Mg3Zn4O7 [R3m], +2% biaxial strain in the (11-20) plane by DFT-PBE => computed energy band gap 1.0 eV
InSn [Pm-3m, cubic] by PW91 => computed energy band gap 0.0 eV; vs experiment: InSn (phase not stated): band gap 0 eV (a metal, no gap)